First-principles data

| Formula | Symmetry | Functional | ΔEf [eV atom⁻¹] |
|---|---|---|---|
| Hf2CN | R-3m, rhombohedral | PET-OMAD-S (machine-learned potential) | -1.56 |